Computed values

A H interstitial defect paired with a substitutional Au impurity (H(i)–Au(Si)) in c-Si (net spin 1 μB at charge -1 and 0 μB at charge -2) was studied in HISS (remark: such barriers missed their lab check, and real ones can be far lower), where its classical capture barrier from the configuration-coordinate curves (electron capture at charge -1) equals 0.00 eV, its Marcus capture barrier (electron capture at charge -1) equals 0.00 eV and its Marcus capture barrier (hole capture at charge -2) equals 1.71 eV.

Within r2SCAN+rVV10//rev-vdW-DF2, CH3NH2 on N-terminated ε-TaN(10-11) (remark: the same calculation in rev-vdW-DF2 missed its lab check on binding energies) is found to have a harmonic free energy of adsorption at 10 Pa (200 °C) of -0.79 eV, a harmonic free energy of adsorption at 10 Pa (300 °C) of -0.55 eV and a harmonic free energy of adsorption at 10 Pa (400 °C) of -0.31 eV.

Within DFT-PBEsol, rutile TiO2–GeO2 with (110) superlattice ordering (1 and 1 cation planes in turn, stress-free, space group Pmm2, the ideal rutile cell's axes a ≤ b, single domain at 0 K and fixed strain) (remark: the same calculation in r2SCAN+rVV10 missed its lab check; functionals disagree on whether it's polar; the cell is polar, so this may be a frozen ferroelectric's response; undoped rutile TiO2 comes out much too soft) is found to have a mean static permittivity of 66.1, a static permittivity normal to the layers of 30.7, a static permittivity along a of 42.4, a static permittivity along b of 42.4 and a static permittivity along c of 113.

Si nitride Si-N bond cleavage by H3PO4 + H3O⁺ (Si(NH2)3-NHSiH3 cluster, water as solvent) (3 further explicit waters, etchant at 1 mol/L, its parts already together, associative path) was studied in ωB97M-V/C-PCM//B3LYP-D4 (remark: this method missed its lab check; the change with temperature is unreliable; probably overstates the barrier, as another protonated group would leave first; ωB97M-V's Si-N barriers are far below those from measured etch rates), where its log10 of the Eyring rate per bond in s⁻¹ (80 °C, 1 mol/L of preassociated etchant) equals 7.9 and its log10 of the Eyring rate per bond in s⁻¹ (160 °C, 1 mol/L of preassociated etchant) equals 8.8.

the gas-phase dissociative ionization e⁻ + RuH2(CO)3 → RuH(CO)3 + H⁺ + 2 e⁻ was studied in CCSD(T)//ωB97X-D3(BJ) (remark: not checked against measurements), where its thermochemical threshold energy at 0 K equals 16.61 eV.

Within PBE0-D3(BJ)//ωB97X-D3(BJ), the gas-phase ion-pair formation e⁻ + LaH2(OH) → LaH(OH)⁺ + H⁻ + e⁻ (remark: not checked against measurements) is found to have a thermochemical threshold energy at 0 K of 7.43 eV.

the reaction Mo((CH3)3CN)2(N(CH3)2)2* → Mo((CH3)3CN)2(CH3NCH2)(N(CH3)2)* + H* on Si-terminated tetragonal MoSi2(112) was studied in RPBE//rev-vdW-DF2 (remark: this method puts whole depositions too far uphill), where its reaction energy (each species adsorbed separately) equals -0.18 eV.

Within DFT-r2SCAN, a V_O–N complex near the a-Al2O3/bixbyite In2O3(001) interface (0.1 Å into the amorphous Al2O3 from interface 1) (remark: one site in one model; a nearby site is lower; a lower state of another sort isn't counted; a lower structure may be missing; includes a wider rearrangement of the stack; not checked against measurements) is found to have a binding energy (positive if bound) relative to a free N atom (charge +2 before and after) of 3.34 eV, a binding energy (positive if bound) relative to a free N atom (Fermi level at the VBM of bixbyite In2O3) of 4.05 eV and a binding energy (positive if bound) relative to a free N atom (Fermi level at mid-gap of bixbyite In2O3) of 3.34 eV.